First-principles data

Within LDA, the layered hexagonal polymorph of Zn0.67Mg0.33O (kept unbuckled) with lithium on 4.17% of the metal sites and 2.08% of the oxygen sites vacant for charge balance (stress-free, one quasi-random Zn30Mg16Li2O47 cell) (remark: not checked against measurements) is found to have a relative energy (wurtzite phase = 0) of 31.2 meV per formula unit.

one additional Br atom incorporated in an amorphous W2N matrix (in one cell, at the highest saddle of the easiest endless path, with nearby atoms W 2.37, W 2.38, W 2.43, N 2.46, N 2.50, W 2.92, W 3.00 Å away) was studied in r2SCAN (remark: a learned potential made the glass; no mode is imaginary here, as the unstable one also moves the host), where its ν_min of the three Br modes (host fixed) equals 115 cm-1, its middle of the three Br normal-mode frequencies in a rigid host equals 240 cm-1 and its frequency of the highest of three localized Br vibrations with the host held fixed equals 328 cm-1.

Within RPBE on rescaled r²SCAN geometries, one additional H atom incorporated in an amorphous W36Si14N50 matrix (mean over cells, without zero-point energy) (remark: not checked against measurements; a site's energy may be too low, if the glass itself settled; a learned potential made the glass) is found to have an E_sol (most stable site, per atom, vs. H2 gas) of -0.35 eV.

The hydrogen–vacancy complex (H_i–V_Zn) in zinc telluride (ZnTe) (in its lowest form at each charge) was studied in DD-r²SCAN (remark: not checked against measurements), where its Ω_rel at q = 0 equals -5.4 Å³, its lower bound over defect orientations of the formation energy change per unit tensile biaxial strain in the (001) plane, defect charge 0 equals -8 meV/%, its max. slope of formation energy vs. (001) biaxial tensile strain across orientational variants of the defect, charge 0 equals 27 meV/%, its lowest slope of formation energy vs. tensile strain among defect orientations, uniaxial stress along [110], charge 0 equals -16 meV/% and its strain derivative of the defect formation energy for uniaxial stress along [110] (tensile strain positive), charge state 0, maximum over defect orientations equals 27 meV/%.

Ni migration by the vacancy mechanism in TiSi in Pnma (on Ti's site, paired with a vacancy of Ti, axes b < c < a) was studied in PBEsol on r²SCAN geometries (remark: the same calculation in r2SCAN missed its lab check), where its Q at fixed vacancy concentration equals 2.86 eV.

hexagonal titanium diboride (TiB2) in P6/mmm (AlB2-type structure, in shear on (0001) along [2-1-10], other stresses relaxed) was studied in RPBE (remark: the same calculation in r2SCAN missed its lab check), where its τ_ideal (true shear stress, first peak) equals 42.8 GPa.

An O atom (bonded to 1 In, 2 Ga and 1 Zn; 3.58 Å from the defect) at an O vacancy (charge +2; the missing O was bonded to 2 Ga and 1 Zn; nearest metals Zn at 2.1 Å, Ga at 2.4 Å, Zn at 2.9 Å, Ga at 2.9 Å and In at 3.1 Å) in amorphous InGaZnO4 was studied in LAK on r²SCAN geometries (remark: such values missed their lab check; a learned potential made the glass), where its ¹⁷O NMR quadrupolar coupling parameter C_Q equals -1.94 MHz.

Within PBEsol, the band of the Si-Cl stretch of Cl bonded to Si (the higher in wavenumber of 2 such; one mode per cell) on (2×1)-reconstructed Si(100) surface with each dimer atom capped by a single Cl (1.2 nm² cell) (remark: not checked against measurements) is found to have an infrared band strength per cell for out-of-plane polarisation of 93 km/mol.